DFT results

monoclinic hafnium oxide (P21/c), S substituting for O, charge -1, at a 3-fold site of O, C1 symmetry by PBEsol at r2SCAN's lattice → mean S–Hf distance (defect S to 2 Hf neighbours) 2.378 angstrom